DFT results

We ran PBE0-D3(BJ) on gaseous Te(vinyl)Cl and found that its Te-C bond length (central atom to ligand) is 2.083 angstrom, its Te-Cl bond length (central atom to ligand) is 2.327 angstrom, its IAO net atomic charge on the central tellurium atom is 0.51 e and its central-atom Te charge from Bader charge analysis is 0.74 e.